compound, system, functional, length of the Hf–Cl bond that is cleaved in the reaction [angstrom], Hf-Cl Mayer bond order (bond broken by the reaction), length of the Si–H bond that is cleaved in the reaction [angstrom], Si-H Mayer bond order (bond broken by the reaction), d(Hf–H) for the bond formed by the reaction [angstrom], Hf-H MBO (bond formed on reaction)
product-side complex on the gas-phase ligand-exchange pathway from HfH2Cl2 + SiH4 to HfH3Cl + SiH3Cl, multiplicity = 1, ωB97X-D3(BJ), 2.69, 0.34, 1.88, 0.33, 1.89, 0.61